Computed values

At the r²SCAN on HSE06 geometries level, the In–Mn complex (In_Ga–Mn_Ga) in gallium(III) nitride (charge -1, spin 5/2, about Cs symmetry, nucleus: Ga with 4 N at 1.91 to 1.96 Å, 3.23 Å from the atom with the most spin, mean of 2 alike) (remark: the isotropic part lacks core polarization; in a test radical the isotropic part was over 25% off the all-electron value) shows a ⁶⁹Ga isotropic hyperfine coupling of 10.9 MHz and an anisotropic part (A∥ − a_iso)/2 of the ⁶⁹Ga hyperfine interaction of 0.62 MHz.